DFT results

An O atom (bonded to 2 Ga and 1 Zn at 1.87 to 2.00 Å) in amorphous InGaZnO4 (defect-free, quenched sample 1) was studied in r²SCAN with semicore states (remark: such values missed their lab check; a learned potential made the glass), where its quadrupole coupling C_Q of ¹⁷O equals 5.45 MHz.